Simulation summary

Within r2SCAN meta-GGA, hafnium disilicide [Cmcm] (C49 structure, axes c < a < b, in tension along [010], other stresses relaxed) is found to have a length of the most stretched Hf–Si bond at 27.5% tensile strain of 3.653 Å and a length of the most stretched Hf–Si bond at 30% tensile strain of 3.749 Å.